Crystal; Space group; Method; Remark; Energy of formation [eV/atom]
Y3Sc2AlN6; P4/mmm; PET-MAD-S 1.6 (machine-learned potential); -; -1.76
KScZr2O6; Imm2, orthorhombic; r2SCAN; -; -3.39
aluminum vanadate; Cmcm, orthorhombic; LDA; -; -2.90
V6CN5; Amm2; N12; -; -0.80
MoHfTaC3; Imm2; r2SCAN+SOC; -; -0.61
Pt4CuAl3; P4/mmm; PBEsol; -; -0.82
PtAlSi; F-43m; OFR2; -; -0.75
Cu2S3; Fdd2, orthorhombic; r2SCAN; -; -0.11
Mg2Zn3Se5; I-4m2, tetragonal; TM; doubtful: it includes the strain energy of another functional's geometry; -0.85
K3PS3; R3m, rhombohedral; MS0; -; -1.07
Sc2Pt3Zn; P-3m1, trigonal; PBEsol; -; -1.01
HfTa2C3; Immm; r2SCAN; -; -0.90